{"formula": "Ti₃Os", "sg": "Immm, No. 71", "xc": "GGA-PBEsol", "formation energy [eV per atom]": -0.41}
{"formula": "InGa₂B₂Sb₅", "sg": "R3m, No. 160", "xc": "GGA-PBEsol", "formation energy [eV per atom]": 0.29}
{"formula": "HfPtS2Se2", "sg": "C2/m", "xc": "rVV10", "lowest optical phonon at the zone centre (negative if imaginary) [cm⁻¹]": -77.83}
{"formula": "InGa₄P₃As₂", "sg": "R3m, No. 160", "case": "under uniaxial strain of +0.5% in the [11-20] direction", "xc": "HSE", "mean transverse strain [%]": -0.114}
{"formula": "L-SbOF", "sg": "Pnma", "xc": "HSE", "calculated smallest direct gap [eV]": 4.133}
{"formula": "GaAl₅As₆", "sg": "P-4m2, No. 115", "case": "lattice fixed to that of GaAl₅P₆", "xc": "B1WC", "calculated band gap [eV]": 1.93}
{"formula": "MgCdO₂", "sg": "R-3m, No. 166", "case": "under biaxial strain of +2.4% in the (0001) plane", "xc": "r²SCAN", "lattice constant a [Å]": 3.216, "lattice constant c [Å]": 15.50, "density [g/cm³]": 6.056, "mean distance to the nearest neighbour [Å]": 2.219, "shortest distance from Cd to its first shell of neighbours [Å]": 2.359, "longest distance from Cd to its first shell of neighbours [Å]": 2.359}
{"formula": "Ti₅TaAl₂C₄", "sg": "P-3m1, No. 164", "xc": "r²SCAN", "calculated band gap [eV]": 0.00}
{"formula": "Rh₃Zn₂Sb", "sg": "P-3m1, No. 164", "xc": "HSE", "formation energy [eV per atom]": -0.66}
{"formula": "ZnLuNO", "sg": "Pmma, No. 51", "xc": "r²SCAN", "density [g/cm³]": 8.396, "mean distance to the nearest neighbour [Å]": 2.042, "lattice constant a [Å]": 4.746, "lattice constant b [Å]": 3.711, "lattice constant c [Å]": 6.072, "mean distance from the Zn site to its 5 nearest neighbours [Å]": 2.170}
{"formula": "Cu2CaGeS2Te2", "sg": "Fmm2", "xc": "r²SCAN", "formation energy [eV per atom]": -0.68}
{"formula": "chalcopyrite cadmium tin arsenide", "sg": "I-42d, No. 122", "case": "under biaxial strain of -0.5% in the (100) plane", "xc": "GGA-PBEsol", "remark": "without LO-TO splitting", "highest zone-center phonon [cm⁻¹]": 224}